Computed values

| Compound | Symmetry | System | Functional | Result |
|---|---|---|---|---|
| Cu2InGaO4 | P-3m1 | at 9 GPa | DFT-PBEsol | lattice constant a 3.053 Å; lattice constant c 11.49 Å; density 6.724 g/cm³; mean distance to the nearest neighbour 1.873 Å; shortest distance from Ga to its first shell of neighbours 2.005 Å; longest distance from Ga to its first shell of neighbours 2.005 Å |
| ZrNbN2 | P4/mmm | - | SCAN | density of states within about 0.2 eV of the Fermi level 0.417 states/eV per atom; mean Fermi velocity 8.880 10⁵ m/s |